First-principles data

cubic Pr-Ni-Al-Bi compound Pr7Ni8AlBi8 [F-43m] | r²SCAN | formation energy -0.6 eV/atom
hexagonal Co-Os compound CoOs7 [P-6m2] | r²SCAN | formation energy 0.1 eV/atom